Simulation summary

delta-titanium mononitride, -3% (001) biaxial strain by GFN1-xTB (tight binding) -> lowest optical phonon at the zone centre (negative if imaginary) 207.3 cm⁻¹
ordered AlP$_{0.5}$As$_{0.5}$ in No. 160 by PBE+D3 -> lowest optical phonon at the zone centre (negative if imaginary) 90.05 cm⁻¹
TiSiC2 in P3m1, +0.8% biaxial strain in the (11-20) plane by MACE-MPA-0 (machine-learned potential) -> lowest optical phonon at the zone centre (negative if imaginary) 186.5 cm⁻¹
2H-SnS2 in P-3m1, at 4.5 GPa by PBE+D3(BJ) -> lowest optical phonon at the zone centre (negative if imaginary) 213.9 cm⁻¹, mean electronic relative permittivity 9.873 [lab value: SnS2 (P-3m1) at ambient pressure: electronic permittivity 5.7 (along c, infrared reflectivity)]
TiCo in Pm-3m, +1.5% biaxial strain in the (001) plane by PBEsol -> lowest optical phonon at the zone centre (negative if imaginary) 226.2 cm⁻¹
Zn$_4$SSe$_2$Te in No. 156 by PBEsol -> lowest optical phonon at the zone centre (negative if imaginary) 36.07 cm⁻¹
InGa3N4 in P-4m2, -1.2% biaxial strain in the (001) plane by SevenNet-l3i5 (machine-learned potential) -> lowest optical phonon at the zone centre (negative if imaginary) 106.0 cm⁻¹
AlIn$_2$P$_2$Sb in No. 44, +0.75% (100) biaxial strain by PET-OMAD-S (machine-learned potential) -> lowest optical phonon at the zone centre (negative if imaginary) 53.87 cm⁻¹
ordered InP$_{0.5}$As$_{0.5}$ in No. 156 by PBEsol -> lowest optical phonon at the zone centre (negative if imaginary) 44.53 cm⁻¹
strontium zinc oxide in No. 123 by rigid-ion Morse (force field) -> lowest optical phonon at the zone centre (negative if imaginary) -234.0 cm⁻¹
In₂AlGaP₃As in Cm, no. 8 by r²SCAN -> lowest optical phonon at the zone centre (negative if imaginary) 53.13 cm⁻¹
2H-tungsten diselenide, -2% (0001) biaxial strain by GFN1-xTB (tight binding) -> lowest optical phonon at the zone centre (negative if imaginary) 24.94 cm⁻¹